DFT results

We ran r²SCAN+rVV10 on tetragonal Ca5BiP2 in No. 140 and found that its mean Bader basin volume (Ca) is 15.8 Å³, its mean Bader basin volume (Bi) is 58.0 Å³ and its mean Bader basin volume (P) is 36.3 Å³.
We ran HSE on monoclinic Na2MgHfS4 in No. 10 and found that its calculated least direct gap is 2.24 eV, its calculated band gap with spin-orbit coupling is 2.21 eV and its calculated least direct gap with spin-orbit coupling is 2.21 eV.
We ran r²SCAN on monoclinic Au2InGa2 in No. 11 and found that its interband ε2 (3 eV) is 9.5 and its interband ε2 (5 eV) is 3.8.
We ran r²SCAN+U on cubic Sr4MnSn3O12 in No. 229 and found that its energy of formation is -2.52 eV/atom.